{"formula": "Y8SbTe4Se3", "sg": "R-3m", "xc": "r²SCAN", "lattice parameter a [Å]": 8.483, "lattice parameter c [Å]": 21.12}
{"formula": "cubic LiZrNiIn", "sg": "No. 216", "case": "neutral nickel-site vacancy, 32-atom supercell, elemental reference states", "xc": "PBEsol", "ΔEf [eV]": 2.65}
{"formula": "cubic platinum(IV) selenide", "sg": "No. 205", "xc": "HISS", "calculated bandgap energy [eV]": 0.00, "experiment": "PtSe2 (1T, P-3m1): band gap = 0.62 eV (film, bilayer, scanning tunneling spectroscopy)"}
{"formula": "rhombohedral KCd2Zn2As3 (11-20)", "sg": "No. 166", "case": "6.3 Å slab", "xc": "PBEsol", "surface energy γ [J m⁻²]": 0.51}
{"formula": "orthorhombic caesium lead triiodide (1 1 0)", "sg": "No. 63", "case": "9.0 Å slab", "xc": "HSE06", "surface energy γ [J m⁻²]": 0.11}
{"formula": "tetragonal Au2BrI", "sg": "No. 101", "xc": "optB88-vdW", "remark": "doubtful", "conduction-band effective mass [m₀]": 0.47}
{"formula": "tetragonal Cs2NaLiSe2", "sg": "No. 115", "xc": "PET-OMat-S+D3(BJ) (machine-learned potential)", "modulus of rigidity (Hill average) [GPa]": 11.00, "aggregate Young's modulus Y (VRH) [GPa]": 28.08, "C11 [GPa]": 35.26, "C12 [GPa]": 13.67, "C13 [GPa]": 15.01, "C33 [GPa]": 30.58}
{"formula": "cubic Cu5ZnO8", "sg": "No. 216", "xc": "r²SCAN", "DOS within ~0.4 eV of EF [states/eV per atom]": 0.349, "electron spin polarization in an energy window around EF [%]": 56.53, "max. atomic spin moment ms [μ_B]": 0.949}
{"formula": "monoclinic BaPd8P2", "sg": "No. 12", "case": "neutral palladium-site vacancy (site 3 of 4), 33-atom supercell, elemental reference states", "xc": "HSE06", "remark": "doubtful: it includes the strain energy of another functional's geometry", "ΔEf [eV]": 1.49}
{"formula": "rhombohedral MnFe2Ni2 (0001)", "sg": "No. 166", "case": "12.0 Å slab", "xc": "HSE06", "max. atomic spin moment ms [μ_B]": 4.038}
{"formula": "trigonal CdHg2ZnS4 (11-20)", "sg": "No. 156", "case": "4.0 Å slab", "xc": "HSE06", "nearest-neighbor distance averaged over all atoms [Å]": 2.379, "vertical distance between the film's topmost and bottommost nuclei [Å]": 2.519, "minimum interatomic distance [Å]": 2.259}
{"formula": "tetragonal RuRh2Pd (1 1 0)", "sg": "No. 123", "case": "7.6 Å slab", "xc": "r²SCAN+SOC", "electron work function [eV]": 4.98}
{"formula": "rhombohedral V4Mo (0001)", "sg": "No. 166", "case": "8.7 Å slab", "xc": "LDA", "DOS within ~0.2 eV of EF [states/eV per atom]": 1.490}
{"formula": "monoclinic Pd4AuSn (1 0 0)", "sg": "No. 12", "case": "12.5 Å slab", "xc": "PBEsol", "electron work function [eV]": 4.57}
{"formula": "rhombohedral Ti3AgS6 (11-20)", "sg": "No. 148", "case": "11.7 Å slab", "xc": "HSE06", "remark": "doubtful: it includes the strain energy of another functional's geometry", "surface energy γ [J m⁻²]": 0.43}
{"formula": "Zr2ZnN", "sg": "R-3m", "case": "(11-20) surface, 6.5 Å film", "xc": "PBEsol", "electron work function [eV]": 3.13}
{"formula": "L21 Co2FeAl", "case": "gallium incorporated on the aluminum sublattice, on 1 of 8 sublattice sites", "xc": "PBEsol+DMFT", "long-time d-shell moment in the paramagnet (maximum over sites) [μ_B]": 2.571, "maximum instantaneous local moment of a d shell [μ_B]": 2.781}
{"formula": "orthorhombic Ru2Ni3Al3Si2", "sg": "No. 38", "xc": "r²SCAN", "enthalpy of formation [eV per atom]": -0.66}
{"formula": "monoclinic Sr2N2F", "sg": "No. 15", "xc": "r²SCAN", "lattice parameter a [Å]": 13.47, "lattice constant b [Å]": 4.260, "lattice parameter c [Å]": 6.560, "D_calc [g/cc]": 4.120, "nearest-neighbor distance averaged over all atoms [Å]": 2.007, "interaxial angle β in the conventional cell [°]": 107.9}
{"formula": "tetragonal Ti4NbGe3 (1 0 0)", "sg": "No. 140", "case": "10.0 Å slab", "xc": "HISS", "electron work function [eV]": 4.15}
{"formula": "monoclinic Mo2S3Te", "sg": "No. 10", "xc": "PET-OMat-S+D3(BJ) (machine-learned potential)", "modulus of rigidity (Hill average) [GPa]": 31.96, "aggregate Young's modulus Y (VRH) [GPa]": 80.61, "Hill-averaged Poisson ratio": 0.261}
{"formula": "trigonal RbHgBiBr6", "sg": "No. 149", "xc": "HSE06", "enthalpy of formation [eV per atom]": -1.02}
{"formula": "orthorhombic SrPdInGa3", "sg": "No. 63", "xc": "PBEsol", "transverse sound velocity vt of the polycrystalline aggregate [km/s]": 2.162, "ΘD (elastic) [K]": 262.4}
{"formula": "rhombohedral BaSrF2 (11-20)", "sg": "No. 166", "case": "6.6 Å slab", "xc": "r²SCAN-L", "remark": "doubtful: it includes the strain energy of another functional's geometry", "surface energy γ [J m⁻²]": 0.42}
{"formula": "monoclinic Ti3V2N4", "sg": "No. 12", "xc": "LDA", "remark": "doubtful: it includes the strain energy of another functional's geometry", "enthalpy of formation [eV per atom]": -1.90}
{"formula": "GdTaO4", "sg": "P2/c", "xc": "HSE06", "calculated largest energy gap near the Fermi level [eV]": 5.613, "calculated HOMO-LUMO energy gap ΔEHL [eV]": 5.613, "max. atomic spin moment ms [μ_B]": 6.843}
{"formula": "tetragonal LaZrGe", "sg": "No. 139", "case": "bismuth incorporated on the germanium sublattice, on 1 of 10 sublattice sites", "xc": "PBEsol", "DOS within ~0.4 eV of EF [states/eV per atom]": 1.187}
{"formula": "orthorhombic MgFeAlO4", "sg": "No. 74", "xc": "r²SCAN", "remark": "not the ground state", "enthalpy of formation [eV per atom]": -2.63}
{"formula": "monoclinic Cs2PbZn2S4 (0 1 0)", "sg": "No. 12", "case": "6.1 Å slab", "xc": "PBEsol+D3(BJ)", "EA [eV]": 1.12}
{"formula": "monoclinic Sc3Ni7P4", "sg": "No. 12", "case": "manganese incorporated on the nickel sublattice (site 2 of 4), on 1 of 14 sublattice sites", "xc": "PBEsol", "energy of substitution [eV]": 0.46}
{"formula": "rhombohedral InBiTe2", "sg": "No. 160", "xc": "HISS", "calculated direct band gap [eV]": 0.593}
{"formula": "hexagonal titanium diboride", "xc": "PBEsol+DMFT", "long-time d-shell moment in the paramagnet (maximum over sites) [μ_B]": 0.060, "maximum instantaneous local moment of a d shell [μ_B]": 1.551, "quasiparticle mass enhancement": 1.086}